Calculated properties

## c-[C(O)CCHCHCHCH]* + O* → c-[C(O)CCCHCHCH]* + OH* on Ir(100)
rev-vdW-DF2 results
remark: not checked against measurements
ΔE of reaction with adsorbates at infinite separation: -0.09 eV

## the reaction SiI* + H* → HI* + Si* on Si-terminated HfSi(210) (axes b < c < a)
RPBE//rev-vdW-DF2 results
remark: not checked against measurements
ΔE of reaction with adsorbates at infinite separation: 0.83 eV

## bare anatase TiO2(001) surface, etch step (*Cl)2(*O)TiCl2 → the surface without it + TiCl4(g) (TiCl4 leaving; once the site has reacted with 4 HCl), 1.28 nm² supercell
HSE06-D3(BJ)//r2SCAN+rVV10 results
remark: not checked against measurements; other bonds change too; the surface is metastable, as it has a lower form
overall reaction energy to the desorbed products: 2.31 eV
E_des of the gaseous product: 1.21 eV

## MoSi2(110) surface step CH3CHCHC(a) → CH2CHCHC(a) + H(a) (tetragonal phase, Mo/Si-terminated)
optB88-vdW//rev-vdW-DF2 results
remark: not checked against measurements
ΔE of reaction with adsorbates at infinite separation: 0.39 eV

## vitreous La2Si2O7, reaction Si-O + NH3 → Si-NH2 + H-O of one molecule with one Si-O bond, one representative site: d(Si–O) = 1.71 Å, attacked Si neighbors 4 O, leaving O neighbors 2 Si + 1 La, ∠Si–O–X = 88°, 127° from this bond
r2SCAN+rVV10 results
remark: this method missed its lab check on reaction energies; a learned potential made the glass; other bonds change too; the search is unsure in glasses with a metal; includes a lasting rearrangement of the glass
product-state energy with the free molecule plus empty glass as the zero of energy (negative = more stable): 1.07 eV

## reaction CoCl2* + H* → CoCl* + HCl* on Co/Si-terminated CoSi(100) precovered with 15.4 H per nm², supercell area of 1.17 nm²
RPBE//rev-vdW-DF2 results
remark: this method puts whole depositions too far uphill; the program warned about an electronic state
ΔE of reaction with adsorbates at infinite separation: 0.11 eV

## reaction Cu(hfac)(cod)* + H* → Cu(cod)* + Hhfac* on Al/Cu-terminated θ-CuAl2(101), Hhfac: hexafluoroacetylacetone (enol), cod: 1,5-cyclooctadiene, hfac: hexafluoroacetylacetonate
optB88-vdW//rev-vdW-DF2 results
remark: this method puts whole depositions too far uphill
ΔE of reaction with adsorbates at infinite separation: 0.23 eV

## amorphous Si3N4 functionalized with NH2 (4.3/nm²) and NH (4.3/nm²), etch step (*N)2(*NH)SiF + HF(g) → (*N)(*NH)SiF2 + *NH (HF breaking the Si-N back bond (to *N)), at the silicon atom that originally has one 1.61 Å Si-F bond and 1.70, 1.78 and 1.82 Å Si-N bonds, losing the 1.78 Å bond, 1.16 nm² per cell
r2SCAN+rVV10 results
remark: not checked against measurements; one patch of a glass that a learned potential made; one site of one small amorphous model; the surface is metastable, as it has a lower form
product energy relative to the separated reactants at the best site found: -2.25 eV

## otherwise bare InAs(110), reaction Ga(CH3)2* → GaCH3* + CH3* (decomposition of an adsorbed fragment; the group's CH3 moves to a surface In atom that is bonded to its site, and its Ga atom bonds to a surface As atom that is two bonds from its site) at two bonded surface atoms (In-CH3 and As-Ga(CH3)2), 1.57 nm² supercell
HSE06-D3(BJ)//r2SCAN+rVV10 results
remark: not checked against measurements
energy change of the reaction: 0.60 eV
E_rxn to the product, at the best site located: 0.26 eV

## reaction RuCl* → Ru* + Cl* on Ru/Si-terminated CsCl-type RuSi(110) precovered with 14.4 Si per nm², supercell area of 0.97 nm²
optB88-vdW//rev-vdW-DF2 results
remark: this method puts whole depositions too far uphill; an adsorbed state may be short-lived; the surface itself rearranges
ΔE of reaction with adsorbates at infinite separation: -0.32 eV

## reaction Hf(CpH)(NH2)CpCl* → Hf(CpH)(NH2)(Cp)* + Cl* on Hf/N-terminated HfN(100)
RPBE//rev-vdW-DF2 results
remark: this method puts whole depositions too far uphill
ΔE of reaction with adsorbates at infinite separation: -0.26 eV

## vitreous ZnSnO3, reaction Zn-O + H2 → Zn-H + H-O of one molecule with one Zn-O bond, single site chosen for a low-energy product: bond length 1.88 Å, Zn under attack bound to 4 O, departing O bound to 3 Zn with angles of 97° and 101° to that bond
r2SCAN on r2SCAN+rVV10 geometries results
remark: the same calculation in r2SCAN+rVV10 missed its lab check on reaction energies; a learned potential made the glass; other bonds change too; the search is unsure in glasses with a metal; reducing the cations instead may be far more favourable; the molecule falls apart with no barrier
product-state energy with the free molecule plus empty glass as the zero of energy (negative = more stable): 0.35 eV

## the reaction Zn(hfac)* → Zn* + hfac* on Cu(111), hfac: hexafluoroacetylacetonate
r2SCAN+rVV10//rev-vdW-DF2 results
remark: this method puts whole depositions too far uphill
ΔE of reaction with adsorbates at infinite separation: 0.73 eV

## the reaction Al(CH3CH(CH2)CH3)3Cl* + NiCl* → Al(CH3CH(CH2)CH3)2Cl* + Ni(CH3CH(CH2)CH3)Cl* on Al-terminated Ni2Al3(10-11)
optB88-vdW//rev-vdW-DF2 results
remark: this method puts whole depositions too far uphill
ΔE of reaction with adsorbates at infinite separation: -0.48 eV

## wurtzite-phase ZnO(0001) ALD starting surface with 5.6 bridging hydroxyls (OH) per nm², reaction OH* + H2S → SH* + H2O (surface group's replacement), 1.08 nm² supercell
rev-vdW-DF2//r2SCAN+rVV10 results
remark: not checked against measurements; the polar slab has an unscreened field; the product isn't quite the equation's
E(adsorbed products) − E(separated reactants), before desorption: -1.71 eV

## vitreous La2O3, reaction La-O + NH3 → La-NH2 + H-O of one molecule with one La-O bond, attack at the La of one LaO7 unit, on a typical 2.34 Å bond whose leaving O is shared by 4 La at 96°, 102° and 102° to it
r2SCAN on r2SCAN+rVV10 geometries results
remark: the same calculation in r2SCAN+rVV10 missed its lab check on reaction energies; a learned potential made the glass; other bonds change too; the search is unsure in glasses with a metal; the attacked bond doesn't fully break
product-state energy with the free molecule plus empty glass as the zero of energy (negative = more stable): 0.37 eV

## Si(001)-(2×1) with SB steps having rebonded edges and H passivation away from the reaction site, reaction Cl* + H* → HCl(g) (recombinative desorption) at the two atoms of the upper terrace's last dimer (Si-Cl and Ge-H), 4.73 nm² supercell
RPBE//r2SCAN+rVV10 results
remark: not checked against measurements
reaction energy ΔEr to the isolated products: 2.05 eV
reaction energy, final state = products on the surface before desorption: 2.04 eV
product desorption energy: 0.02 eV

## the reaction CH3CH2I* → CH2CH2I* + H* on Pt(111)
r2SCAN+rVV10//rev-vdW-DF2 results
remark: not checked against measurements
ΔE of reaction with adsorbates at infinite separation: -0.23 eV

## reaction ZrI4* + Al* → ZrI3* + AlI* on Al-terminated D023-ZrAl3(110)
optB88-vdW//rev-vdW-DF2 results
remark: this method puts whole depositions too far uphill
ΔE of reaction with adsorbates at infinite separation: 0.48 eV

## otherwise bare AlAs(110), reaction C2H5* + H* → C2H6(g) (recombinative desorption) at two top atoms that face each other across a trough (Al-C2H5 and As-H), 1.36 nm² supercell
rev-vdW-DF2//r2SCAN+rVV10 results
remark: not checked against measurements
reaction energy ΔEr to the isolated products: -0.46 eV
reaction energy, final state = products on the surface before desorption: -0.69 eV
product desorption energy: 0.23 eV

## the reaction CH3OH* + I* → CH3O* + HI* on Mo(111)
rev-vdW-DF2 results
remark: not checked against measurements
ΔE of reaction with adsorbates at infinite separation: 1.31 eV

## surface dissociation step HCN* + * → CH* + N* on Si/Ti-terminated Ti5Si3(0001)
optB88-vdW//rev-vdW-DF2 results
remark: not checked against measurements; the program warned about an electronic state; an adsorbed atom has sunk below the surface
ΔE of reaction with adsorbates at infinite separation: -2.29 eV

## α-cristobalite SiO2(101) with a single-silanol density of 4.9 nm⁻², reaction O-Al(iBu)2* + H → O-Al(iBu)* + isobutane (ligand's removal by a hydrogen atom; following O-H* + Al(iBu)3 → O-Al(iBu)2* + isobutane; the grafted Al is bonded to one O and one OH of the surface), cell area 1.63 nm²
rev-vdW-DF2//r2SCAN+rVV10 results
remark: not checked against measurements
final-state energy with the by-product desorbed, referenced to the isolated reactants: -1.01 eV
energy of reaction with all products still adsorbed, relative to the isolated reactants: -1.30 eV
gaseous product desorption energy: 0.29 eV

## CH2CNHCH2* → CH2CNHCH* + H* on Ni(111)
rev-vdW-DF2 results
remark: not checked against measurements
ΔE of reaction with adsorbates at infinite separation: -0.09 eV

## reaction Al(N(CH3)2)(Cp)* → Al(Cp)* + N(CH3)2* on Al/Cu-terminated η2-CuAl(001) (axes b < c < a)
optB88-vdW//rev-vdW-DF2 results
remark: this method puts whole depositions too far uphill
ΔE of reaction with adsorbates at infinite separation: 0.59 eV

## elementary step CH3CH2OH* ⟶ CH3CHOH* + H* on a Ru(0001) surface precovered with hexafluoroacetylacetonate at 1.3 nm⁻², 1.59 nm² cell, hfac: hexafluoroacetylacetonate
rev-vdW-DF2 results
remark: not checked against measurements
ΔE of reaction with adsorbates at infinite separation: 0.07 eV

## SiHCl3* → SiHCl2* + Cl* on the Ni-terminated (100) surface of δ-Ni2Si (b < a < c setting) with 2.9 PF3/nm² preadsorbed, supercell area of 1.05 nm²
r2SCAN+rVV10//rev-vdW-DF2 results
remark: not checked against measurements; the layer rearranges into a higher form than its reference, and a lower one may exist; an adsorbed state may be short-lived; it may split as it lands
ΔE of reaction with adsorbates at infinite separation: -0.79 eV

## otherwise H-covered Si(110), reaction C2H2(g) → C2H2* (addition to dangling bonds; one C atom bonds to each site) at two top atoms that face each other across a trough (bare Si and bare Si), 1.25 nm² cell
rev-vdW-DF2//r2SCAN+rVV10 results
remark: not checked against measurements
ΔE_rxn from the separated reactants to the product: -2.96 eV

## reaction SiCH3* → CH3* + Si* on Sc/Si-terminated ScSi(010) (axes c < a < b)
RPBE//rev-vdW-DF2 results
remark: not checked against measurements
ΔE of reaction with adsorbates at infinite separation: -0.45 eV

## reaction Rh(Cp)* + H* → Rh* + CpH* on Rh(100)
optB88-vdW//rev-vdW-DF2 results
remark: this method puts whole depositions too far uphill
ΔE of reaction with adsorbates at infinite separation: 0.30 eV

## SiH3Cl* dissociation to SiH2Cl* and H* on N(CH3)2-precovered (3.7 nm⁻²), Si-terminated C54-TiSi2(111), supercell area of 1.36 nm²
r2SCAN+rVV10//rev-vdW-DF2 results
remark: not checked against measurements; an adsorbed state may be short-lived; it may split as it lands; the layer rearranges into a higher form than its reference, and a lower one may exist
ΔE of reaction with adsorbates at infinite separation: -0.17 eV

## hydroxylated monoclinic HfO2(001) surface bearing 7.6 bridging OH per nm², reaction O-H* + O-SiH(NMe2)2* → (O)2SiH(NMe2)* + HNMe2 (later ligand exchange; following O-H* + SiH(NMe2)3 → O-SiH(NMe2)2* + HNMe2; the grafted Si is bonded to one O of the surface), cell area 1.06 nm²
r2SCAN+rVV10 results
remark: not checked against measurements; the by-product is still bonded
reaction energy excluding product desorption: 0.24 eV
gaseous product desorption energy: 0.80 eV